First-principles data

NdAlO₃ (neodymium aluminate) (R3̄c) by r2SCAN meta-GGA => G 128 GPa, Young's modulus 318 GPa, Poisson's ratio 0.24, volumetric mass density 6.86 g/cc, bulk modulus (K) 207 GPa, elastic anisotropy (universal index) 0.42 [experiment: density = 7030 kg/m³]
Dy₃Au₃Sb₄ (I4̄3d) by r2SCAN meta-GGA => G 43.8 GPa, Young's modulus 113 GPa, Poisson's ratio 0.29, volumetric mass density 10.8 g/cc, bulk modulus (K) 88.6 GPa, elastic anisotropy (universal index) 0.01
ZnTi4N3 (P63/mmc) by r2SCAN meta-GGA => G 125 GPa, Young's modulus 310 GPa, Poisson's ratio 0.24, volumetric mass density 5.53 g/cc, bulk modulus (K) 200 GPa, elastic anisotropy (universal index) 0.15
CuMoF₆ (P1̄) by r2SCAN+U => G 21.3 GPa, Young's modulus 51.9 GPa, Poisson's ratio 0.22, volumetric mass density 4.41 g/cc, bulk modulus (K) 26.5 GPa, elastic anisotropy (universal index) 3.1
CmCl₃ (P6₃/m) by r2SCAN meta-GGA => G 20.2 GPa, Young's modulus 51.9 GPa, Poisson's ratio 0.28, volumetric mass density 5.83 g/cc, bulk modulus (K) 37.4 GPa, elastic anisotropy (universal index) 1.1
SrZn2Ga2 (I4/mmm) by r2SCAN meta-GGA => G 35.3 GPa, Young's modulus 88.0 GPa, Poisson's ratio 0.25, volumetric mass density 5.89 g/cc, bulk modulus (K) 57.9 GPa, elastic anisotropy (universal index) 0.35
ZnPbP₁₄ (Pnma) by r2SCAN meta-GGA => G 21.4 GPa, Young's modulus 51.8 GPa, Poisson's ratio 0.21, volumetric mass density 3.42 g/cc, bulk modulus (K) 22.6 GPa, elastic anisotropy (universal index) 3.1
V6AuSn (Amm2) by r2SCAN meta-GGA => G 58.6 GPa, Young's modulus 154 GPa, Poisson's ratio 0.31, volumetric mass density 8.49 g/cc, bulk modulus (K) 137 GPa, elastic anisotropy (universal index) 0.93